DFT results

## monoclinic HfO2 in P21/c, Cd on Hf's site, net spin 1 μB at charge -1 and 0 μB at charge -2
HISS results
remark: one charge is never the lowest (negative U); the host also self-traps holes; such barriers missed their lab check, and real ones can be far lower
Marcus capture barrier (hole capture at charge -2): 0.02 eV

## 4H-silicon carbide, Ag_Si, hexagonal Si site, spin moment 2 μB in charge state -1 and 1 μB in charge state -2
DD-r2SCAN results
remark: the spin is unsure; such barriers missed their lab check, and real ones can be far lower
Marcus capture barrier (electron capture at charge -1): 0.98 eV

## diamond cubic silicon, Te_Si, net magnetization 0 μB (q = +2), 1 μB (q = +1)
HSE06 results
remark: such barriers missed their lab check, and real ones can be far lower
Marcus capture barrier (electron capture at charge +2): 1.34 eV

## wurtzite gallium nitride, (As_N–V_Ga) defect complex, net magnetization 1 μB (q = 0), 0 μB (q = -1)
DD-r2SCAN results
remark: the same atoms are lower as another defect; it has rearranged away from the named sites; other motions may carry the capture; the carrier changes its orbital on the way; one vibration describes it poorly; one charge is never the lowest (negative U); such barriers missed their lab check, and real ones can be far lower
Marcus capture barrier (hole capture at charge -1): 0.55 eV

## β-silicon nitride in P6_3/m, no. 176, As_Si, net magnetization 0 μB (q = -1), 1 μB (q = -2)
HSE06 results
remark: it has rearranged away from the named sites; one charge is never the lowest (negative U); the carrier changes its orbital on the way; such barriers missed their lab check, and real ones can be far lower
Marcus capture barrier (electron capture at charge -1): 0.11 eV
Marcus capture barrier (hole capture at charge -2): 1.91 eV

## α-quartz silica, (Hf_Si–V_O) defect complex, M_tot = 0 μ_B at q = +2, M_tot = 1 μ_B at q = +1, metastable state at q = +1
DD-r2SCAN results
remark: it has rearranged away from the named sites; one charge is never the lowest (negative U); an unsure charge correction; one vibration describes it poorly; such barriers missed their lab check, and real ones can be far lower
Marcus capture barrier (hole capture at charge +1): 2.34 eV

## beta-gallium oxide in C2/m, no. 12, As_O, 4-coordinate O site, mean O–Ga bond length 2.01 Å, spin-only moments 0 μB (charge +5) and 1 μB (charge +4)
r²SCAN results
remark: it has rearranged away from the named sites; the same atoms are lower as another defect; one charge is never the lowest (negative U); an unsure charge correction; the host also self-traps holes; from an extrapolated curve; such barriers missed their lab check, and real ones can be far lower
Marcus capture barrier (hole capture at charge +4): 0.01 eV

## alpha-alumina in R-3c, no. 167, Au_i, M_tot = 0 μ_B at q = +1, M_tot = 1 μ_B at q = 0, metastable state at q = +1
HSE06 results
remark: one charge is never the lowest (negative U); such barriers missed their lab check, and real ones can be far lower
Marcus capture barrier (electron capture at charge +1): 0.24 eV

## monoclinic zirconia, S_O, 3-fold Zr-coordinated O site, mean distance 2.09 Å, total magnetic moment 1 μB for q = +5 and 0 μB for q = +4, metastable configuration for q = +4
r²SCAN results
remark: it has rearranged away from the named sites; one charge is never the lowest (negative U); an unsure charge correction; one charge would lose its carrier to a band; the host also self-traps holes; from an extrapolated curve; such barriers missed their lab check, and real ones can be far lower
Marcus capture barrier (hole capture at charge +4): 0.28 eV